Simulation summary

ZrNiAl-type SnPdLa by r²SCAN+SOC → formation energy from the elements -1.0 eV/atom
Au3BaSi (I4mm, no. 107) by r²SCAN+SOC (remark: doubtful: it includes the strain energy of another functional's geometry) → formation energy from the elements -0.6 eV/atom
CoPt (P4/nmm) by PET-OMat-S (machine-learned potential) → formation energy from the elements -0.1 eV/atom [lab value: CoPt (P4/mmm): formation enthalpy -26.8 kJ/mol (ordered)]
YAu4Sn (P4/mmm) by HSE06 (remark: doubtful: it includes the strain energy of another functional's geometry) → formation energy from the elements -0.5 eV/atom
Ba3Fe2PbO9 (P-3m1) by TM (remark: doubtful: it includes the strain energy of another functional's geometry) → formation energy from the elements -2.0 eV/atom
Zn2KRbP2 (P-3m1, no. 164) by r2SCAN → formation energy from the elements -0.6 eV/atom
MoTa2Ti6 (P-3, no. 147) by HSE06 (remark: doubtful: it includes the strain energy of another functional's geometry) → formation energy from the elements 0.0 eV/atom
Nb3Ge (niobium-germanium) (Cmcm, no. 63) by r²SCAN+D3(BJ)-ATM → formation energy from the elements -0.3 eV/atom